formula & case & theory & remark & result \\
\hline
reaction SiH2F-SiH3 + OH⁻ (Si-Si cleavage, aqueous, Si cluster model) & plus 3 explicit H2O, etchant conc. 1 M, proceeding associatively & ωB97M-V/SMD//B3LYP-D4 & this method missed its lab check; no saddle was found, so a constrained structure stands in for it; in ωB97M-V/SMD it lies below a neighboring minimum, so is no barrier from that side & first transition-state free energy with respect to infinitely separated reactants (silicon–oxygen bond formation and hydrogen transfer, 25 °C) 31.7 kJ/mol \\
aqueous-phase scission of the silicon–germanium bond in SiH2(GeH3)-GeH3 (a molecular model for SiGe) by NH3 & 3 extra explicit H2O, [etchant] = 1 M, direct route, no adduct & ωB97M-V/SMD//B3LYP-D4 & this method missed its lab check; no saddle was found, so a constrained structure stands in for it & Gibbs free energy of the first transition state (Si-N bond formation and Si-Ge bond cleavage) relative to the separated reactants at 25 °C 118.3 kJ/mol \\